Computed values

| Formula | Case | Functional | Smallest distance between an cobalt atom and any copper atom [angstrom] | Bader-analysis charge state of the cobalt solute (negative = electrons gained) [e] | Expansion normal to the boundary relative to the clean boundary [angstrom] | Local magnetic moment on the Co solute [μB] |
|---|---|---|---|---|---|---|
| Co at the Σ13 (510)[001] symmetric tilt grain boundary in fcc Cu | substituting for Cu, 3.07 solute atoms per nm² | DFT (r2SCAN) | 2.58 | 0.32 | -0.01 | 1.98 |